{"formula": "TS2 structure for aqueous-phase Si–Ge scission of SiH2(OH)-Ge(SiH3)3 (a molecular model of SiGe) by the HF2⁻ anion", "case": "3 further explicit waters, etchant at 1 mol/L, associative path; at this point: Si-Ge breaks", "xc": "B3LYP-D4/C-PCM", "remark": "the vibrations don't confirm a saddle", "Si–Ge distance to the leaving group [angstrom]": 3.575, "imaginary frequency magnitude [cm-1]": 16}
{"formula": "second intermediate in the aqueous oxidation of the Si-Ge bond of SiH2(OH)-Ge(GeH3)3 (a cluster model of SiGe) by peracetic acid", "case": "3 further explicit waters, etchant at 1 mol/L, multistep oxidation; at this point: adduct", "xc": "B3LYP-D4/C-PCM", "Si–Ge distance to the leaving group [angstrom]": 2.406}
{"formula": "third transition state of the Si-Ge cleavage reaction in the aqueous etching of SiGe by HF (modeled with the Si(GeH3)(OH)2-GeH3 cluster)", "case": "3 further explicit waters, etchant at 1 mol/L, associative path; at this point: H transfer", "xc": "B3LYP-D4/C-PCM", "Si–Ge distance to the leaving group [angstrom]": 4.410, "imaginary frequency magnitude [cm-1]": 469}
{"formula": "first intermediate in the aqueous oxidation of the Si-Ge bond of Si(OH)3-GeH3 (a cluster model of SiGe) by peracetic acid", "case": "3 further explicit waters, etchant at 1 mol/L, multistep oxidation; at this point: adduct", "xc": "B3LYP-D4/C-PCM", "Si–Ge distance to the leaving group [angstrom]": 2.428}